CdGeCl₆, nanosheet by MACE-MPA-0 (machine-learned potential) (remark: without LO-TO splitting) => highest Γ-point phonon frequency 299 cm^-1
MnFePtNi (Cmmm) by PET-OMat-S (machine-learned potential) (remark: without LO-TO splitting) => highest Γ-point phonon frequency 285 cm^-1